Calculated properties

r2SCAN+rVV10 run on (111) face of β-PbF2, top Pb atom (originally bonded to 7 F) carrying 1 Br (the surface has 1 F fewer), surface unit cell of 1.35 nm² finished: q_Bader(Pb) = 1.54 e, outward relaxation of the Pb atom = -0.16 angstrom, minimum bond length of the Pb atom to the surface = 2.40 angstrom, number of unbroken bonds between the Pb atom and the surface = 6